With transition-state theory on optB88-vdW//r²SCAN+rVV10, we obtain for the reaction [O]* + MoO2(acac)2 → acac* + [O]MoO2(acac) (MoO2(acac)2 = bis(acetylacetonato)dioxomolybdenum) at a full inhibitor layer of acetic acid (bound by AcOH → C2H3O* + O* + ½ H2; 3.9 per nm²) on Mo(110) (clean surface) (surface cell area 1.54 nm², p = 10 Pa) (remark: not checked against measurements; no saddle was found; the products lie above the transition state; with estimated vibrations) a log10 of net reaction events per site per second at 150 °C, disregarding competing reactions of -44.3, a log10 of net reaction events per site per second at 250 °C, disregarding competing reactions of -31.8 and a log10 of net reaction events per site per second at 350 °C, disregarding competing reactions of -23.3.
With harmonic transition-state theory on r²SCAN+rVV10//rev-vdW-DF2, we obtain for the conversion of adsorbed MoCl₄ and adsorbed SiI₃ into adsorbed MoCl₃ and adsorbed SiClI₃ on Si-terminated tetragonal MoSi₂(112) (remark: the same calculation in rev-vdW-DF2 missed its lab check on barriers; an adsorbate has partly split; the surface itself rearranges; further bonds break past the saddle) a log10 of the backward rate constant in site⁻¹ s⁻¹ at 300 °C and unit coverages of -7.2.
With PBEsol ΔSCF on r²SCAN geometries, we obtain for Pt on Ga's site in InGaZnO4 (P2/m) (Ga and Zn ordered in rows, charge +1, atom: Ga with 5 O at 1.89 to 2.19 Å, 3.2 Å from the defect) (remark: such values missed their lab check, which had only other elements) a Ga 2p XPS chemical shift relative to the defect-free host of 0.54 eV.
Calculations on polar o-ZrO₂ with 3.12% of the cations replaced by Mg and 1.56% of the O sites left vacant as compensation ((111) film, 0% biaxial strain, Zr₃₁MgO₆₃ SQS cell, single domain, axis 1 = long axis, axis 3 ∥ P (fluorite reference)) with r²SCAN+rVV10 (remark: not checked against measurements) yield an elastic tensor component C11 of 354 GPa, an elastic tensor component C22 of 375 GPa, an elastic tensor component C33 of 373 GPa, an elastic tensor component C23 of 124 GPa, an elastic tensor component C13 of 106 GPa and an elastic tensor component C12 of 137 GPa.
Calculations on a surface O atom (bonded to 2 Al, and to Si of the adsorbate; 0.2 Å above the adsorbate-free surface's top heavy atom) beside intact adsorbed trisilylamine on clean α-Al₂O₃(0001) slab (areal coverage of 0.73 per square nanometer) with r²SCAN on r²SCAN+rVV10 geometries (remark: at best metastable, as a reacted form is lower) yield an initial-state Bader charge of O (no core hole) of -1.67 e and a final-state Bader charge of O, including the core-hole charge of -0.97 e.
Calculations on the reaction O-H* + Ru(C6H6)(chd) → O-Ru(C6H6)(chd·H)* (Ru(C6H6)(chd) = (benzene)(1,3-cyclohexadiene)ruthenium) on amorphous SiO₂ with 4.1 OH/nm² (lateral cell area: 1.45 nm²) with rev-vdW-DF2//r²SCAN+rVV10 (remark: r2SCAN+rVV10 missed its lab check on barriers; a lower path may exist; one patch of a glass that a learned potential made; the slab has a lower form) yield an activation barrier from the adsorbed state of 0.73 eV and a transition-state energy referenced to the reactants at infinite separation of -0.23 eV.
With HSE, we obtain for interstitial H near the strained-Si₀.₇₅Ge₀.₂₅/Si(001) interface (pseudomorphic) (4.1 Å into the Si0.75Ge0.25 from interface 1, bonded to 1 Ge + 1 Si at charge +1, bonded to 1 Si at charge -1, Fermi level at the VBM of Si0.75Ge0.25, against H2 molecules) (remark: one site in one model; not checked against measurements) a ΔEf, charge state +1 of 1.10 eV, a ΔEf, charge state 0 of 1.77 eV and a ΔEf, charge state -1 of 2.03 eV.
With GGA-PBEsol, we obtain for the 4-formula-unit SrTiO₃ perovskite supercell with 1 Zr substituted for Ti (P1 phase under (111) epitaxial strain of +2%, referred to pseudocubic axes a ≤ b ≤ c) (remark: the same calculation in PBEsol on the r2SCAN+rVV10 structure missed its lab check; for one orientation of the dopants) an optical dielectric constant along the a axis of 5.46, an electronic dielectric constant ε∞ along b of 5.51 and an ε∞ along c of 5.37.
With rev-vdW-DF2, we obtain for SiOCH(CH₂N(CH₃)₂)(CH₃)* on Ni-terminated δ-Ni₂Si(100) (b < a < c setting) a Bader charge on the adsorbate (net) of 0.41 e, a change in work function due to adsorption of one adsorbate per 1.05 nm² of -1.10 eV and a harmonic ν_max of the adsorbate of 3039 cm-1.
Calculations on peracetic acid oxidation of the Si–H bond of the Si model cluster Si(SiH₃)(OH)₂–H in aqueous solution (with 3 extra water molecules treated explicitly, 1 mol L⁻¹ etchant, oxidation via a multistep mechanism) with PBE0-D3(BJ)/SMD//B3LYP-D4 (remark: this method missed its lab check; the change with temperature is unreliable) yield a log10 of the per-bond transition state theory rate in s⁻¹ at 80 °C in 1 M etchant of -1.2.
Calculations on gaseous AlMe2(OH2) (name: aquadimethylaluminium) with B2GP-PLYP-D3(BJ)//ωB97X-D3(BJ) (remark: not checked against measurements) yield a vertical ionization energy of 6.04 eV, an adiabatic IP of 4.90 eV, a vertical electron affinity EA_v of 0.24 eV, an AEA (anion consists of loosely bound fragments) of 0.75 eV and a vertical photodetachment energy of the anion (loosely associated fragments) of 1.48 eV.
Calculations on the etch step (*N)2(*NH)SiF + HF(g) → (*N)2SiF2···*NH2 (HF adding across the Si-N back bond (to *NH); biaxially strained by -2%) on β-Si₃N₄(0001) (NH₂: 6.0 nm⁻², NH: 6.0 nm⁻²) (periodic slab with a lateral area of 1.44 nm²) with r²SCAN+rVV10 yield a highest occupied orbital energy of the initial slab on the absolute vacuum scale of -4.36 eV, a vacuum-referenced lowest unoccupied eigenvalue of the slab prior to the step of -0.57 eV and a change in outward dipole moment per cell from the initial surface to the transition state of -0.28 e Å.
Calculations on Sr on the Zr sublattice at the 180° domain boundary on (010) in polar orthorhombic ZrO₂ (Pca2_1, No. 29) (unflipped tetragonal distortion, zero polar-layer shift across the wall, q = -2, defect at x = 0, y = 0, z = 0 of the nonpolar parent cell, areal density 1/(54 Å²) on the wall) with HSE06 on r²SCAN+rVV10 geometries (remark: not checked against measurements; the periodic cell distorts the wall's potential step; uncorrected for its images' field, which can attract the wall) yield an energy difference between the two domains (absolute value) of 0.001 eV.
With vdW-DF2, we obtain for CO/W(110), clean surface (intact molecule, surface coverage 0.88 nm^-2) a shortest bond from adsorbate C to surface W of 2.03 Å.
With HSE, we obtain for the Cr_Hf defect in monoclinic HfO₂ (P2₁/c, monoclinic) (charge 0, spin 1, about C1 symmetry, nucleus: O with 1 Cr at 2.06 Å and 3 Hf at 2.17 to 2.26 Å, 2.06 Å from the atom with the most spin) a Np↑ − Np↓ in the atom's PAW sphere of -0.020 electrons.
With r²SCAN with semicore states, we obtain for a Zn atom (bonded to 4 O at 1.91 to 1.99 Å) in amorphous In-Ga-Zn oxide (In:Ga:Zn = 1:3:6) (defect-free, quenched sample 2) (remark: such values missed their lab check; a learned potential made the glass) a C_Q(⁶⁷Zn) of -13.8 MHz.
With HISS, we obtain for a Si dangling bond (backed by three Si, a centre of the Pb family) near the interface of Si₄O₅N₂ on Si(001) (0.9 Å into the Si from interface 1, total charge 0, reaction: Si• + HF → Si-F + H) (remark: one path at one site in one model; the released atom ends up bonded, not free; an end point may not be fully relaxed; the path dips below its start; not checked against measurements) an IS energy referenced to the separated reactants, neutral dangling bond and gas-phase HF of 0.73 eV.
Calculations on dissociation of adsorbed NH₂ into NH* and H* on Si-terminated NiSi₂(111) with rev-vdW-DF2 yield a transition-state N–H bond length for the bond being broken of 1.57 Å, an imaginary frequency of the transition state (magnitude, rigid slab) of 1216 cm-1, a net adsorbate charge at the transition state from Bader analysis of -1.22 e and a ZPE correction to the forward barrier of -0.16 eV.
Calculations on gaseous RuF2(CO)4⁺ (doublet, cation of: tetracarbonyldifluororuthenium) with ωB97X-D3(BJ) yield a r(Ru-F) (center to ligand) of 1.881 Å, a shortest distance from the central ruthenium atom to a ligand carbon atom of 2.033 Å, a maximum Ru–C distance (central atom to ligand) of 2.050 Å, a smallest C–Ru–C valence angle of 91 °, a maximum C-Ru-C angle of 171 ° and a narrowest C–Ru–F angle of 85 °.
Calculations on gaseous InHI (name: hydridoiodoindium) with ωB97M-V//ωB97X-D3(BJ) yield an In 5p character of the excess-electron orbital in the relaxed anion of 34 %, an In 5s character of the excess-electron orbital in the relaxed anion of 29 %, a H 1s character of the excess-electron orbital in the relaxed anion of 19 %, an I 5p character of the excess-electron orbital in the relaxed anion of 14 % and an rms radius of the added electron's orbital at the anion equilibrium geometry of 2.2 Å.
Calculations on a Zn atom (neighbours O at 2.02, 2.04, 2.04 and 2.13 Å; H at 1.67 Å; nearest metal Zn at 2.82 Å; 1.66 Å from the defect) at interstitial H (charge -1; as H on metal; nearest metals Zn at 1.7 Å, In at 1.9 Å, Zn at 2.3 Å, Zn at 2.9 Å and Ga at 3.1 Å) in amorphous InGaZnO_x (In/Ga/Zn molar ratio 1/1/2) with r²SCAN (remark: not checked against measurements; a learned potential made the glass; usually not the lowest form at this charge; includes a lasting rearrangement of the glass; without the cell's charged background, about 0.2 eV higher per unit of positive charge; with the core hole its sign may differ) yield an initial-state zinc 1s core-electron binding energy minus its mean value in the film without defects of 0.30 eV and an initial-state ΔBE(Zn 1s) vs. the same atom without the defect of 0.08 eV.
Calculations on the P_F defect in rutile MgF₂ (under the most favourable growth conditions for the dopant, Δμ_P = -0.18 eV and Δμ_F = -5.14 eV relative to the elemental phases) with r²SCAN with HSE06 band edges (remark: an unsure finite-size correction; not checked against measurements) yield a defect formation energy of the +4 charge state for EF at the valence band edge of -10.40 eV, a defect formation energy of the +3 charge state for EF at the valence band edge of -7.81 eV and a defect formation energy of the +2 charge state for EF at the valence band edge of -4.30 eV.
Calculations on monoclinic (P21/c) ZrO2 with Y on 18.8% of the cation sites and compensating vacancies on 4.69% of the O sites (stress-free, one quasi-random Zr26Y6O61 cell) with r²SCAN yield a minimum pseudocubic lattice parameter of 5.222 Å, a median of the three pseudocubic lattice parameters of 5.244 Å and a length of the longest pseudocubic cell edge of 5.364 Å.
Calculations on the Si-N cleavage reaction in silicon nitride wet etching by aqueous NH₂O⁻ (model cluster Si(NH₂)₃-NH₂) (3 additional explicit H₂O, etchant at 1 mol L⁻¹, associative reaction path) with ωB97M-V/SMD//B3LYP-D4 (remark: this method missed its lab check) yield an electronic energy of the exit-channel complex relative to the separated-reactant asymptote of -84.4 kJ/mol.
Calculations on the gas-phase reaction BiH2(NCO) → BiH2 + NCO with PBE0-D3(BJ) yield an initial-state Bi-N bond length for the ligand that is lost of 2.141 Å, a cumulative Wiberg-Mayer bond order of the leaving ligand to the remaining fragment of 0.71, an inverse compliance constant of the breaking bond of 210 N/m, a q_Bader(LG), reactant (LG = leaving group) of -0.62 e and a De (frozen fragment geometries) of 300 kJ/mol.
Calculations on a vacancy of Ga in beta-Ga2O3 (C2/m) (on the Ga site with 4 O neighbours at a mean 1.84 Å, net spin 1 μB at charge 0 and 2 μB at charge -1, in a metastable form at charge 0) with HISS + one-dimensional multiphonon theory with HSE06 coupling (remark: one charge is never the lowest (negative U); may be a broken-symmetry spin state; the host also self-traps holes; from an extrapolated curve; other routes probably dominate; such values missed their lab check badly, and real capture can be far faster) yield a direct non-radiative multiphonon capture cross-section for holes at room temperature, defect initially in charge state -1 of 5.3e-15 cm².
Calculations on the reaction GeH4(g) → GeH3* + H* (dissociative adsorption; GeH3 goes to the Ga atom and H to the N atom) at two bonded surface atoms (bare Ga and bare N) on clean GaN(112̄0) surface (periodic cell with a 1.14 nm² cross section) with rev-vdW-DF2//r²SCAN+rVV10 (remark: r2SCAN+rVV10 missed its lab check on barriers) yield an activation energy from the adsorbed state of 0.64 eV, an E(TS) − E(separated reactants) of 0.21 eV, an Ea,rev of 1.77 eV and an overall Ea (max. rise from any state to a later state) of 0.69 eV.
Calculations on the Au_Si defect in diamond cubic Si (charge 0, spin 1/2, about C1 symmetry, nucleus: Si with 4 Si at 2.35 to 2.36 Å, 7.79 Å from the atom with the most spin) with PBEsol on HSE06 geometries (remark: not the lowest state that a search found; the ground state is unsure; the isotropic part lacks core polarization) yield a ²⁹Si Fermi contact term of -18.9 MHz and an anisotropic part b of the silicon-29 hyperfine interaction (where A∥ = a + 2b) of -3.84 MHz.
With r²SCAN on PBEsol geometries, we obtain for randomly distributed C interstitials in Ir (Fm3̄m, cubic) (N_defects/N_sites = 2.9/100) an approx. Ir share of PDOS(EF) of 100 % and an approx. C share of PDOS(EF) of 0.0 %.
Calculations on a T-phase (P42/nmc) Hf₀.₅Zr₀.₅O₂ (100) film with 8 layers of metal ions and vacuum on both sides (indices defined for lattice constants 3.6, 3.6, 5.2 Å, hafnium and zirconium occupying alternate planes, double-sided adsorption with 5 H₂O per side in a 37 Å² cell) with r²SCAN on r²SCAN+rVV10 geometries (remark: the same calculation in r2SCAN+rVV10 missed its lab check) yield a surface formation energy (mean of both faces, relative to the crystal and free H2O at 0 K) of -0.78 J m⁻².
Calculations on Mg segregated at the Σ3 (112)[11̄0] symmetric tilt grain boundary in fcc Cu (1 solute atom per 0.63 nm²) with GGA-PBEsol (remark: the same calculation in r2SCAN missed its lab check) yield an energy change on moving the solute from a substitutional site in bulk Cu to the most stable segregation site of -0.32 eV.
With ωB97X-D3(BJ), we obtain for the homogeneous gas reaction in which Ru(CO)₄ oxidatively adds Si₂H₆ to afford Ru(SiH₃)₂(CO)₄ an atomic charge of Ru in the first reactant from Hirshfeld population analysis of 0.13 e, a length of the reacting Si–Si bond in the second reactant of 2.33 Å, a Mayer bond order of the reactive silicon–silicon bond in reactant 2 of 0.95 and a net atomic charge of the reacting Si in reactant 2 by Hirshfeld partitioning of 0.2 e.